We ran SevenNet-l3i5 (machine-learned potential) on Pb5SnS4Se2 (space group P-3m1) ((11-20) in-plane biaxial strain of -1.2%) and found that its lowest optical phonon at the zone centre (negative if imaginary) is -42.97 cm⁻¹.
When B2 PtAl (space group Pm-3m) is calculated with PET-OMAD-S (machine-learned potential) (remark: doubtful: this method may have relaxed the cell to another structure than the given one), the lowest optical phonon at the zone centre (negative if imaginary) is 206.6 cm⁻¹.
When NiGe (space group P4/nmm) ((110) in-plane biaxial strain of -1.5%) is calculated with PET-MAD-S 1.6 (machine-learned potential), the lowest optical phonon at the zone centre (negative if imaginary) is 106.2 cm⁻¹.
We ran PBEsol on La6MnZnN2 (space group I4/mmm) ((110) in-plane biaxial strain of +1.2%) and found that its lowest optical phonon at the zone centre (negative if imaginary) is 33.67 cm⁻¹.
We ran r2SCAN on PdAu4Sn (space group C2/m) ((010) in-plane biaxial strain of +1.5%) and found that its lowest optical phonon at the zone centre (negative if imaginary) is 31.01 cm⁻¹.
We ran HSE06 on MnAu5 (space group P-62m) and found that its lowest optical phonon at the zone centre (negative if imaginary) is 54.01 cm⁻¹.
We ran HSE06 on PdIn2SnBi (space group P3m1) and found that its lowest optical phonon at the zone centre (negative if imaginary) is 51.37 cm⁻¹.
When Ag2CrO2 (space group P-3m1) is calculated with HSE06, the lowest optical phonon at the zone centre (negative if imaginary) is 32.92 cm⁻¹.
When wurtzite BeS ((11-20) in-plane biaxial strain of -0.75%) is calculated with r2SCAN, the lowest optical phonon at the zone centre (negative if imaginary) is 164.6 cm⁻¹.
We ran PBEsol on Ba2LaBiO6 (space group C2/m) (-4.5% uniaxial strain along [010]) and found that its lowest optical phonon at the zone centre (negative if imaginary) is 31.17 cm⁻¹.
We ran r2SCAN on BaCuPF (space group P4/nmm) (lattice parameters set to BaMnPF values) and found that its lowest optical phonon at the zone centre (negative if imaginary) is 62.27 cm⁻¹.
When MoRu3Cu2 (space group P4/mmm) is calculated with PBEsol, the lowest optical phonon at the zone centre (negative if imaginary) is 100.2 cm⁻¹.
When PtTiNb2S8 (space group P3m1) ((0001) in-plane biaxial strain of -1.2%) is calculated with rVV10, the lowest optical phonon at the zone centre (negative if imaginary) is 21.00 cm⁻¹.
We ran r2SCAN on LuAl2Si2 (space group P-3m1) and found that its lowest optical phonon at the zone centre (negative if imaginary) is 152.6 cm⁻¹.
We ran HISS on YZnGa5 (space group P4/mmm) and found that its lowest optical phonon at the zone centre (negative if imaginary) is 46.46 cm⁻¹.
We ran PBEsol on HfTiSn2C4 (space group P3m1) (-3% equibiaxial strain in (11-20), other strain components zero) and found that its lowest optical phonon at the zone centre (negative if imaginary) is 49.13 cm⁻¹.